DFT results

ZrAuAl in P-6m2 | DFT-HSE06 | Debye temperature (elastic): 367.9 K
In$_{2}$SSe$_{2}$ in I4$_{1}$md | DFT-PBEsol | Debye temperature (elastic): 141.4 K
GeIn$_{2}$MgN$_{4}$ in I$\bar{4}$2m | HSE12 | Debye temperature (elastic): 497.8 K
Gd$_{3}$OZr in P$\bar{4}$m2 | DFT-PBEsol | Debye temperature (elastic): 259.5 K